Within DFT (r2SCAN), Cu as a dilute alloying solute in HfAl4C4 [P-3m1] (remark: it replaces C; with a chemical potential of 0.0 eV for the replaced atom) is found to have a heat of solution from its element of 2.06 eV.

Mg as a dilute alloying solute in Li15Pd4 [I-43d] was studied in DFT (r2SCAN) (remark: it replaces Li; with a chemical potential of -0.05 eV for the replaced atom), where its heat of solution from its element equals -0.31 eV.

A dilute Y solute in Cu2MnAl Heusler alloy [Fm-3m] was studied in DFT (r2SCAN) (remark: it replaces Mn; with a chemical potential of -0.19 eV for the replaced atom), where its heat of solution from its element equals 0.53 eV.

Within DFT (r2SCAN), Cu as a dilute alloying solute in face-centered cubic gold (remark: it replaces Au) is found to have a heat of solution from its element of -0.01 eV, a heat of solution at saturation of 0.13 eV, a change of volume of -5.0 Å³ per solute atom and a strongest binding with a neighbouring vacancy of -0.06 eV.

The dilute B_Si defect in C40 tantalum disilicide was studied in DFT (r2SCAN) (remark: with a chemical potential of -0.22 eV for the replaced atom), where its heat of solution from its element equals 1.20 eV.

Zn as a dilute alloying solute in MnP-type platinum silicide was studied in DFT (r2SCAN) (remark: it replaces Si; with a chemical potential of -0.44 eV for the replaced atom), where its heat of solution from its element equals -1.05 eV.

Co as a dilute alloying solute in Hf3Al3C5 [P6_3/mmc] was studied in DFT (r2SCAN) (remark: it replaces Al; with a chemical potential of -0.42 eV for the replaced atom), where its heat of solution from its element equals 1.23 eV.

Ga as a dilute alloying solute in Zr5Si4 [P4_12_12] was studied in DFT (r2SCAN) (remark: it replaces Si; with a chemical potential of -1.24 eV for the replaced atom), where its heat of solution from its element equals -0.59 eV.

Ta as a dilute alloying solute in L12 Cu3Ag [Pm-3m] was studied in DFT (r2SCAN) (remark: it replaces Ag; with a chemical potential of 0.0 eV for the replaced atom), where its heat of solution from its element equals 0.71 eV.

Within DFT (r2SCAN), a dilute Ag solute in Rh [Fm-3m] (remark: it replaces Rh) is found to have a heat of solution from its element of 1.09 eV, a heat of solution at saturation of 1.09 eV, a change of volume of 3.1 Å³ per solute atom and a strongest binding with a neighbouring vacancy of 0.10 eV.

Within DFT (r2SCAN), Ta as a dilute alloying solute in Ti4GeSi7 [I2_12_12_1] (remark: it replaces Ti; with a chemical potential of -1.54 eV for the replaced atom) is found to have a heat of solution from its element of -1.44 eV.

Sn as a dilute alloying solute in HfMnSb2 [P-3m1] was studied in DFT (r2SCAN) (remark: it replaces Sb; with a chemical potential of -0.52 eV for the replaced atom), where its heat of solution from its element equals 0.22 eV.

Sn as a dilute alloying solute in TiRe [Pm-3m] was studied in DFT (r2SCAN) (remark: it replaces Re; with a chemical potential of -0.52 eV for the replaced atom), where its heat of solution from its element equals -0.66 eV.

Cu as a dilute alloying solute in anti-ThCr2Si2-type Gd2BiO2 was studied in DFT (r2SCAN) (remark: it replaces Bi; with a chemical potential of -1.4 eV for the replaced atom), where its heat of solution from its element equals 0.64 eV.

Within DFT (r2SCAN), a dilute Mg solute on V's site in V3B2 [P4/mbm] (remark: with a chemical potential of -0.31 eV for the replaced atom) is found to have a heat of solution from its element of 2.19 eV.

Si as a dilute alloying solute in SrSn3 [R-3m] was studied in DFT (r2SCAN) (remark: it replaces Sn; with a chemical potential of 0.0 eV for the replaced atom), where its heat of solution from its element equals 0.72 eV.